First-principles data

DFT (LDA) run on ReTe2 (P63/mmc) finished: density of states within about 0.4 eV of the Fermi level = 0.757 states/eV per atom
optPBE-vdW run on hexagonal ScNbCN (P-6m2, no. 187), 2 + 2 superlattice finished: density of states within about 0.4 eV of the Fermi level = 0.358 states/eV per atom
DFT-r2SCAN run on orthorhombic V2IrRh (Cmmm, no. 65), 1 + 1 superlattice finished: density of states within about 0.4 eV of the Fermi level = 0.677 states/eV per atom
DFT-HSE06 run on orthorhombic Mo2CoNi (Pmm2, no. 25) finished: density of states within about 0.4 eV of the Fermi level = 0.583 states/eV per atom
r2SCAN+rVV10 run on tetragonal TaNbCo (P4/mbm, no. 127), 1 + 1 superlattice finished: density of states within about 0.4 eV of the Fermi level = 0.894 states/eV per atom
DFT-PBEsol run on monoclinic PdPtSe4 (P21/c, no. 14), 1 + 1 superlattice finished: density of states within about 0.4 eV of the Fermi level = 0.578 states/eV per atom
OFR2 run on tetragonal SrCaMg4In2O2 (P4/mmm, no. 123), 1 + 1 superlattice finished: density of states within about 0.4 eV of the Fermi level = 0.326 states/eV per atom
DFT (LDA) run on hexagonal SrNiS3 (P63/mmc, no. 194) (remark: doubtful: the average over energy may be far from the value at the Fermi level itself, and can even change the other way) finished: density of states within about 0.4 eV of the Fermi level = 0.556 states/eV per atom
vdW-DF run on Mn4Fe2AlGa (Pmmm), 2 + 2 superlattice finished: density of states within about 0.4 eV of the Fermi level = 0.873 states/eV per atom, spin polarisation near the Fermi level = 10.34 %, largest spin moment on one atom = 1.936 μB
revTPSS run on tetragonal La2FeRuAl6 (P4/mmm, no. 123), 2 + 2 superlattice finished: density of states within about 0.4 eV of the Fermi level = 0.348 states/eV per atom
DFT (LDA) run on tetragonal HfNi2Si2 (I4/mmm, no. 139) finished: density of states within about 0.4 eV of the Fermi level = 0.553 states/eV per atom
DFT-r2SCAN run on tetragonal Ti4CrWGa4 (P4/m, no. 83) finished: density of states within about 0.4 eV of the Fermi level = 0.571 states/eV per atom, spin polarisation near the Fermi level = -16.48 %, largest spin moment on one atom = 3.511 μB
MS1 run on tetragonal FePtNiCu (I-4m2, no. 119) finished: density of states within about 0.4 eV of the Fermi level = 0.474 states/eV per atom, spin polarisation near the Fermi level = -38.64 %, largest spin moment on one atom = 3.161 μB
optB88-vdW run on cubic YbPdSb (F-43m, no. 216) finished: density of states within about 0.4 eV of the Fermi level = 0.732 states/eV per atom
DFT-r2SCAN run on rhombohedral V3Mo3Si2 (R32, no. 155), 1 + 1 superlattice finished: density of states within about 0.4 eV of the Fermi level = 0.464 states/eV per atom
DFT-PBEsol run on trigonal CuAuNiSn2 (P3m1, no. 156) finished: density of states within about 0.4 eV of the Fermi level = 0.356 states/eV per atom
DFT-r2SCAN run on hexagonal GdH3 (gadolinium trihydride) (P63/mmc, no. 194) finished: density of states within about 0.4 eV of the Fermi level = 0.024 states/eV per atom, spin polarisation near the Fermi level = 68.07 %, largest spin moment on one atom = 6.772 μB
DFT-PBEsol run on orthorhombic InGaBiAs (Pmm2, no. 25), 3 + 3 superlattice finished: density of states within about 0.4 eV of the Fermi level = 0.132 states/eV per atom
DFT-PBEsol run on tetragonal LaAg2AlPb (I4mm, no. 107), 3 + 3 superlattice finished: density of states within about 0.4 eV of the Fermi level = 0.475 states/eV per atom
DFT-r2SCAN run on TiCo2AsP (P3m1), 3 + 3 superlattice (remark: doubtful: the average over energy may be far from the value at the Fermi level itself, and can even change the other way) finished: density of states within about 0.4 eV of the Fermi level = 0.740 states/eV per atom
DFT-PBEsol run on orthorhombic WFe3 (Cmcm, no. 63) finished: density of states within about 0.4 eV of the Fermi level = 0.929 states/eV per atom, spin polarisation near the Fermi level = -14.66 %, largest spin moment on one atom = 2.359 μB
DFT-PBEsol run on tetragonal ordered Zr2Si0.5Ge0.5 (P4/nbm, no. 125), 1 + 1 superlattice finished: density of states within about 0.4 eV of the Fermi level = 0.573 states/eV per atom, shear modulus (Hill average) = 89.80 GPa, Young's modulus (Hill average) = 219.4 GPa, Poisson's ratio (Hill average) = 0.222, longitudinal speed of sound in a polycrystal = 6.111 km/s, transverse speed of sound in a polycrystal = 3.653 km/s
DFT-PBEsol run on AlGa (Amm2), 3 + 3 superlattice finished: density of states within about 0.4 eV of the Fermi level = 0.381 states/eV per atom
DFT-PBEsol run on L1₁-ordered PtCu finished: density of states within about 0.4 eV of the Fermi level = 0.523 states/eV per atom